Simulation summary

| crystal | space group | functional | shear modulus [GPa] | elastic modulus [GPa] |
|---|---|---|---|---|
| D023-ZrGa3 | I4/mmm | DFT (PBE) | 66 | 161 |